Calculated properties

a Ti vacancy in a stack of monoclinic ZrO2(010) between TiN(001) electrodes with 5.5 more O per nm² (N = 9.2×10¹³ cm⁻², inside the electrode at 4.3 Å from interface 1, first shell of 6 N) was studied in DFT-r2SCAN (remark: one site in one model), where its minimum N–N separation across the vacancy equals 3.00 Å.